DFT results

CH3CO* → CH3* + CO* on Ru(0001) | rev-vdW-DF2 (remark: this method missed its lab check) | activation barrier from the adsorbed reactant: 0.88 eV